First-principles data

We ran DFT (PBEsol) on NiB4 [R-3m] and found that its lowest zone-center optical phonon frequency (negative if imaginary) is 291.1 cm^-1.
We ran PET-OMat-S (machine-learned potential) on rhombohedral KNaLiAs [R3m, No. 160] and found that its lowest zone-center optical phonon frequency (negative if imaginary) is 81.62 cm^-1.
We ran optB88-vdW on rhombohedral Ba2AuP [R3m, No. 160] and found that its lowest zone-center optical phonon frequency (negative if imaginary) is 60.34 cm^-1.
When rhombohedral Mg3ZnSi2O8 [R-3m, No. 166] is calculated with PET-OMAD-S (machine-learned potential), the lowest zone-center optical phonon frequency (negative if imaginary) is 138.6 cm^-1, the average lattice thermal conductivity at room temperature is 12.44 W/(m K), the κ_L (⊥ c, 300 K) is 11.15 W/(m K), the lattice thermal conductivity κ_L along c at room temperature is 15.02 W/(m K) and the orientation-averaged phonon thermal conductivity at room temperature for isotopically pure material is 12.81 W/(m K).
We ran N12 on tetragonal SrMg2H6 [P4/mmm, No. 123] (external pressure of 16 GPa) and found that its lowest zone-center optical phonon frequency (negative if imaginary) is -184.9 cm^-1, its direction-averaged optical dielectric constant is 3.842, its n_∞ (orientational average) is 1.960 and its extraordinary minus ordinary refractive index is -0.153.
We ran DFT (r2SCAN) on AgZn2InO4 [I-42m] (-3% uniaxial strain along [110], other dimensions held) and found that its lowest zone-center optical phonon frequency (negative if imaginary) is 40.73 cm^-1.
When tetragonal MgHgGe2As4 [I-4, No. 82] (+2.4% uniaxial deformation along [001]) is calculated with BEEF-vdW, the lowest zone-center optical phonon frequency (negative if imaginary) is 36.66 cm^-1.
When trigonal Ba3GeSn2O9 [P-3m1, No. 164] is calculated with hybrid DFT (HSE06), the lowest zone-center optical phonon frequency (negative if imaginary) is 107.9 cm^-1.
When tetragonal La3Ni2Au [P4/mmm, No. 123] (cell parameters taken from Y3Ni2Au) is calculated with DFT (PBEsol), the lowest zone-center optical phonon frequency (negative if imaginary) is 21.42 cm^-1.
When trigonal Ag3PO4 [P-3m1, No. 164] (+1% axial strain along [11-20] at fixed cross-section) is calculated with DFT (PBEsol), the lowest zone-center optical phonon frequency (negative if imaginary) is 39.48 cm^-1.
When TiAu2Cd [Fm-3m] is calculated with DFT (r2SCAN), the lowest zone-center optical phonon frequency (negative if imaginary) is 84.12 cm^-1.
When monoclinic Ga2TaNbO8 [P2, No. 3] is calculated with hybrid DFT (HSE06), the lowest zone-center optical phonon frequency (negative if imaginary) is 128.0 cm^-1.
We ran DFT (PBEsol) on trigonal Ga2B4As3Sb3 [P3m1, No. 156] and found that its lowest zone-center optical phonon frequency (negative if imaginary) is 46.77 cm^-1.
We ran PET-OMat-S+D3(BJ) (machine-learned potential) on monoclinic Ba2TcH7 [Cm, No. 8] and found that its lowest zone-center optical phonon frequency (negative if imaginary) is 62.27 cm^-1.
We ran DFT (LDA) on rhombohedral SrI2 [R-3m, No. 166] and found that its lowest zone-center optical phonon frequency (negative if imaginary) is 73.89 cm^-1.
When orthorhombic Cu2SnTe3 [Imm2, No. 44] (external pressure of 6 GPa) is calculated with PET-OMat-S (machine-learned potential), the lowest zone-center optical phonon frequency (negative if imaginary) is 32.43 cm^-1.